Compound, Case, Theory, Remark, Result
"Si(100)-(2×1), with one H on each dimer atom", "reaction Si-H* + Cu(dmap)2 → Si-Cu(dmap)* + Hdmap (ligand exchange on a hydrogen-ended surface; dmap = 1-dimethylamino-2-propoxo), 1.18 nm² cell", rev-vdW-DF2//r2SCAN+rVV10, not checked against measurements; a lower path may exist; crowded by its periodic images; the saddle may be that of another motion, activation energy with respect to the adsorbed reactant 0.54 eV; ETS relative to separated reactants -0.12 eV; barrier for the back reaction of the adsorbed products 0.58 eV
bare cubic zinc-blende ZnS(110), "etch step SF4(g) → F (on 1 Zn) + SF3 (on 1 S and 1 Zn) (SF4 breaking its S-F bond), 1.22 nm² surface cell", rev-vdW-DF2//r2SCAN+rVV10, not checked against measurements, "reaction barrier with respect to the adsorbed reactant 1.15 eV; transition state energy with respect to the separated reactants 0.59 eV; backward reaction barrier 0.67 eV; Ea,overall (largest rise from any state to a later one) 1.15 eV"